Computed values

[r²SCAN] MgHfZr2N4 [P2/m]: visible light transmittance of a 10 nm film = 75 %, energy width ΔE of the hyperbolic window = 0.00 eV, average interband contribution to Im(ε) in the 800–2500 nm range = 3.5
[r²SCAN+rVV10] monoclinic SeIBr [Cm]: EFG tensor eigenvalue V_zz for I = 140 ×10²¹ V/m², I quadrupolar asymmetry parameter η_Q = 0.07, unsigned quadrupole coupling constant (QCC) of I = 2332 MHz, I NQR frequency ν_NQR (highest line) = 699 MHz
[r²SCAN+rVV10] monoclinic NaCrGeS3 [P21/m]: mean atomic volume = 20 Å3/atom
[r²SCAN] hexagonal Zr3Ti3NiSb2 [P-62m]: EFG tensor eigenvalue V_zz for Sb = -1.11 ×10²¹ V/m², Sb quadrupolar asymmetry parameter η_Q = 0.29, unsigned quadrupole coupling constant (QCC) of Sb = 14.6 MHz, Sb NQR frequency ν_NQR (highest line) = 4.30 MHz